[OFR2] Ir3STe in R3 (remark: doubtful: it includes the strain energy of another functional's geometry): energy of mixing from Ir3Te2 and Ir3S2 in the R32 structure = 23.15 meV/atom
[PBEsol] ordered Ir3Te0.5S1.5 in R3 (remark: doubtful: the cell and its end members may not have kept one structure): energy of mixing from Ir3Te2 and Ir3S2 in the R32 structure = 28.01 meV/atom